| Compound | Symmetry | System | Functional | Remark | Result |
|---|---|---|---|---|---|
| tantalum nitride | P-6m2 | substitutional In on the Ta site, chemical potentials bounded by the elemental phases or spontaneous vacancy formation, competing compounds not considered | PBEsol on r²SCAN geometries | not checked against measurements | dissolution energy of In from bulk In (Ta-rich) 5.22 eV; dissolution energy of In from bulk In (N-rich) 2.55 eV |
| Zn at the W(001)/TiN(001) coincidence interface | - | one impurity atom per 0.80 nm², near-coincidence match of 8:9 surface cells, in-plane rotation 45°, misfit accommodated by straining TiN -0.2% and -0.2% | RPBE | the same calculation in r2SCAN missed its lab check; an idealized interface, with no sites tried inside the TiN | Rice-Wang change in work of separation per solute atom, solute on the TiN fracture surface (negative if embrittling) 1.41 eV |
| pristine AlN (10-10) facet | - | surface Al atom (bonded to 3 N, and to O of the adsorbate; level with the adsorbate-free surface's top heavy atom; one of 5 alike) beside reacted W(CO)6 (split into C6O5W (on Al and N) and O (on Al)), areal coverage of 1.08 per square nanometer | r²SCAN+rVV10 | other products may be lower | smallest bonded Al–N distance 1.80 Å; max. Al-N bond distance 1.88 Å; Al–O bond length to the adsorbate 1.94 Å |
| thermal ALD of Ir on Ir(111) from Ir(CH2CHCH2)(CO)3, then (CH3)3CNH2 | - | doses: 10 Pa for 2 s then 100 Pa for 10 s, with 5 s purges | a mean-field microkinetic model on RPBE//rev-vdW-DF2 (worse than guessing on published processes) | this model missed its lab check; the model has no sink for the precursor's carbon, so any that stays limits growth; unlimited, CVD-like growth from an endless supply of gas, with solid C favoured | net Ir atom uptake per ALD cycle at 200 °C 1.5 atoms/nm²; net Ir atom uptake per ALD cycle at 300 °C 41 atoms/nm²; net Ir atom uptake per ALD cycle at 400 °C 1800 atoms/nm² |
| amorphous phase of Na2Si2O5 | - | one H2 molecule, site of lowest insertion energy in one supercell, nearest atom of the unperturbed glass 2.57 Å from its center, tightest contact H–Na 2.51 Å, thermal motion neglected | r²SCAN+rVV10 | a learned potential made the glass | highest harmonic frequency from the guest-only partial Hessian 4280 cm^-1; harmonic wavenumber ν̃ of the 2nd highest guest mode in a rigid glass matrix 550 cm^-1; rigid-host harmonic frequency ω of guest mode 3 (in descending order of frequency) 390 cm^-1; 4th highest harmonic frequency from the guest-only partial Hessian 230 cm^-1; 5th highest harmonic frequency from the guest-only partial Hessian 170 cm^-1; 6th highest harmonic frequency from the guest-only partial Hessian 130 cm^-1 |
| low-density amorphous structure of InGaZnO4 at 4.75 grams per cubic centimetre | - | interstitial H (charge 0; as H on metal; nearest metals Zn at 1.7 Å, In at 2.6 Å, In at 2.8 Å, In at 3.0 Å and Ga at 3.2 Å) | hybrid DFT (HSE06) | not checked against measurements; a learned potential made the glass; the structure isn't a minimum in HSE06 | energy gained per defect on disproportionation into the two neighbouring charge states, positive if this form is never stable, hydride only at -1 2.20 eV |
| pristine W(110) | - | surface W atom (bonded to H and 10 W; level with the adsorbate-free surface's top heavy atom) beside intact adsorbed ZrCp(NMe2)3, areal coverage of 0.88 per square nanometer | r²SCAN+rVV10 | partly dissociated, with a bond stretched by over 18% | W-H bond distance 2.22 Å; minimum W–W bond length 2.68 Å; longest W-W bond distance 3.20 Å |
| monoclinic hafnium oxide | - | complex formed by substitutional S on the O site and substitutional Sc on the Hf site, charge 0, spin 1/2, on the O site with 3 Hf at a mean 2.08 Å, about C1 symmetry, nucleus: Hf with 6 O at 2.07 to 2.19 Å and 1 S at 2.44 Å, 2.44 Å from the atom with the most spin | r²SCAN on HSE06 geometries | this charge is never the stable one | atomic spin population (Voronoi partitioning) -0.003 electrons |
| amorphous Ga-Zn oxide (Ga:Zn = 2:1) | - | Zn atom (bonded to 4 O; 3.69 Å from the defect) at an O vacancy (charge 0; the missing O was bonded to 2 Ga and 1 Zn; nearest metals Ga at 1.5 Å, Ga at 1.6 Å, Zn at 1.6 Å, Zn at 3.7 Å and Ga at 3.8 Å) | HSE06 on r²SCAN geometries | such values missed their lab check; a learned potential made the glass | ⁶⁷Zn quadrupole coupling C_Q (eQV_zz/h) 27.0 MHz |
| clean In0.5Ga0.5As(110) surface after uptake of 4.1 Cl atoms/nm² | - | 1.46 nm² slab cell | r²SCAN+rVV10 | a rebuilt layer, which a real surface needn't reach; from a provisional projection; the alloy is an ordered stand-in | average ICOHP per intact In–As backbond prior to modification, for raised surface In coordinated to 2 added Cl -4.79 eV; mean ICOHP after surface treatment for the intact indium–arsenic back bonds of a lifted surface In attached to 2 added Cl -4.03 eV |
| ZB gallium arsenide | - | complex formed by an As-on-Ga antisite defect and a Ga-on-As antisite defect, charge -1, spin 1/2, about C3v symmetry, nucleus: Ga with 3 Ga at 2.39 Å and 1 As at 2.49 Å, part of the defect, 4.03 Å from the atom with the most spin | hybrid DFT (HSE06) | this charge is never the stable one; the isotropic part lacks core polarization | principal value of A(⁶⁹Ga) closest to zero -1.68 MHz; intermediate-magnitude principal value of the ⁶⁹Ga hyperfine tensor -29.8 MHz; ⁶⁹Ga A-tensor eigenvalue of largest magnitude -29.8 MHz |
| bare bixbyite In2O3(111) | - | etch step SOCl2(g) → Cl (on 2 In) + SOCl (on 1 In and 1 O), with the surface's In-O parted (SOCl2 breaking its S-Cl bond), 1.78 nm² cell | r²SCAN+rVV10 | - | ZPE correction to the activation energy from the adsorbed state -0.02 eV; ZPE correction to ETS (referenced to the separated reactants) 0.00 eV; ZPE(adsorbed reactant state) − ZPE(separated reactants) 0.02 eV; zero-point energy difference, product minus isolated reactants 0.04 eV |